Computed values

1. BaSrZrTiO<sub>6</sub> (F-43m, No. 216): PW91 (remark: doubtful) hole conductivity effective mass (directional harmonic mean) 1.220 m₀
2. ordered K<sub>2</sub>Se<sub>0.5</sub>Te<sub>0.5</sub> (R-3m, No. 166): PBEsol+D3(BJ) (remark: doubtful) hole conductivity effective mass (directional harmonic mean) 2.428 m₀